Computed values

| crystal | space group | case | measured | functional | remark | result |
|---|---|---|---|---|---|---|
| Ru-Pt compound Ru7Pt | Im-3m | - | - | DFT (LDA) | doubtful | density of states within about 0.2 eV of the Fermi level 2.141 states/eV per atom |
| CSi4Sn3 | Pm | under uniaxial strain of +1.6% in the [100] direction | - | DFT (LDA) | - | density of states within about 0.2 eV of the Fermi level 0.226 states/eV per atom |
| HfSnSe4 (hafnium tin selenide) | P4/mmm | - | - | PW91 | - | density of states within about 0.2 eV of the Fermi level 0.573 states/eV per atom |
| γ′-CFe4 | Pm-3m | under uniaxial strain of +2.4% in the [110] direction | - | AM05 | - | density of states within about 0.2 eV of the Fermi level 1.015 states/eV per atom; spin polarisation near the Fermi level -72.79 %; largest spin moment on one atom 3.035 μB |
| hcp indium | P63/mmc | relaxed from hcp | In (A6 (tetragonal), I4/mmm): shear modulus = 3.63 GPa; In (I4/mmm): longitudinal speed of sound = 2.56 km/s (polycrystal, 293 K); In (body-centred tetragonal, I4/mmm): Young's modulus = 10.6 GPa (293 K); In (tetragonal): Poisson's ratio = 0.45 (polycrystal, derived from measured elastic moduli) | DFT (LDA) | - | density of states within about 0.2 eV of the Fermi level 0.455 states/eV per atom; shear modulus (Hill average) 2.89 GPa; Young's modulus (Hill average) 8.51 GPa; energy relative to the bcc structure -6.21 meV/atom; Poisson's ratio (Hill average) 0.471; longitudinal speed of sound in a polycrystal 2.620 km/s |
| Nb2RuAg | P4/mmm | - | - | rev-vdW-DF2 | - | density of states within about 0.2 eV of the Fermi level 0.946 states/eV per atom; mean Fermi velocity 3.896 10⁵ m/s |
| PdAu3 | I4/mmm | +1.5% uniaxial strain along [001] | - | DFT-PBEsol | - | density of states within about 0.2 eV of the Fermi level 0.326 states/eV per atom; mean Fermi velocity 9.153 10⁵ m/s; energy relative to the unstrained cell 0.569 meV/atom; uniaxial stress, positive in tension 0.740 GPa |
| SbSe4Ta | Cmmm | - | - | r2SCAN+SOC | - | density of states within about 0.2 eV of the Fermi level 0.208 states/eV per atom |
| Ti-Fe-Sn compound Ti3Fe3Sn2 | P-6m2 | same cell size and shape as Mn3Fe3Sn2 | - | DFT-PBEsol | - | density of states within about 0.2 eV of the Fermi level 1.183 states/eV per atom; spin polarisation near the Fermi level -8.90 %; largest spin moment on one atom 1.201 μB |
| ordered InP0.5Sb0.5 | C222 | - | - | DFT-PBE | - | density of states within about 0.2 eV of the Fermi level 0.439 states/eV per atom; mean Fermi velocity 8.571 10⁵ m/s |
| ZrSnSe4 | - | sheet, -1.6% biaxial strain in its plane | - | PBE+SOC | - | density of states within about 0.2 eV of the Fermi level 0.191 states/eV per atom |
| Ag-Cu-Au-Sn compound AgCu2AuSn2 | I4mm | at p = 4.5 GPa | - | DFT-r2SCAN | - | density of states within about 0.2 eV of the Fermi level 0.279 states/eV per atom |